MoNi$_{7}$ (No. 225)
functional: PBEsol+DMFT
highest long-lived on-site d-electron moment in the paramagnetic (PM) phase: 0.418 μB
largest instantaneous d-shell magnetic moment: 1.796 μB
quasiparticle mass enhancement: 1.803

Ta$_{3}$PdAu$_{2}$ (No. 123)
functional: PBEsol+DMFT
highest long-lived on-site d-electron moment in the paramagnetic (PM) phase: 0.026 μB
largest instantaneous d-shell magnetic moment: 0.842 μB
quasiparticle mass enhancement: 1.005

MnPt5Sb (P4/mmm)
functional: PBEsol+DMFT
highest long-lived on-site d-electron moment in the paramagnetic (PM) phase: 3.990 μB
largest instantaneous d-shell magnetic moment: 4.087 μB

ZrRhAl$_{5}$ (No. 123), (100)-plane biaxial strain: -2.4%
functional: PBEsol+DMFT
highest long-lived on-site d-electron moment in the paramagnetic (PM) phase: 0.014 μB
largest instantaneous d-shell magnetic moment: 1.062 μB
quasiparticle mass enhancement: 1.007

MnCu2 (Pnma), on the lattice of MnPt2
functional: PBEsol+DMFT
highest long-lived on-site d-electron moment in the paramagnetic (PM) phase: 3.753 μB
largest instantaneous d-shell magnetic moment: 3.850 μB

RbCrSe2O8 (P-3), on the lattice of RbCrS2O8
functional: PBEsol+DMFT
highest long-lived on-site d-electron moment in the paramagnetic (PM) phase: 2.914 μB
largest instantaneous d-shell magnetic moment: 3.058 μB

Cd2Mn2SeTe3 (P3m1)
functional: PBEsol+DMFT
highest long-lived on-site d-electron moment in the paramagnetic (PM) phase: 4.852 μB
largest instantaneous d-shell magnetic moment: 4.867 μB

Ca$_{3}$TiN$_{3}$ (No. 63)
functional: PBEsol+DMFT
highest long-lived on-site d-electron moment in the paramagnetic (PM) phase: 0.238 μB
largest instantaneous d-shell magnetic moment: 1.461 μB
quasiparticle mass enhancement: 1.360